Co1 Nb1 V1 [Amm2] was studied in DFT-r2SCAN, where its shear elastic modulus equals 72 GPa and its modulus of elasticity in tension equals 193 GPa.
Within r2SCAN+rVV10, Rb₂Mg(H₂P₂O₇)₂·2H₂O [P1̄] is found to have a shear elastic modulus of 15 GPa and a modulus of elasticity in tension of 36 GPa.
Nowotny–Juza LiMgAs was studied in DFT-r2SCAN, where its shear elastic modulus equals 6 GPa and its modulus of elasticity in tension equals 17 GPa.
Within r2SCAN+rVV10, Mg2Cd2Te3Se [Cm] is found to have a shear elastic modulus of 14 GPa and a modulus of elasticity in tension of 38 GPa.
Within DFT-r2SCAN, Ni3Ir8 [C2/m] is found to have a shear elastic modulus of 170 GPa and a modulus of elasticity in tension of 435 GPa.
Within DFT-r2SCAN, Fe2 H6 La1 [P6/mmm] is found to have a shear elastic modulus of 61 GPa and a modulus of elasticity in tension of 151 GPa.
Within r2SCAN+U, Fe5(PO4)4 [P-1] is found to have a shear elastic modulus of 44 GPa and a modulus of elasticity in tension of 111 GPa.
Within DFT-r2SCAN, Al1 Li1 O4 Ti1 [Imma] is found to have a shear elastic modulus of 93 GPa and a modulus of elasticity in tension of 231 GPa.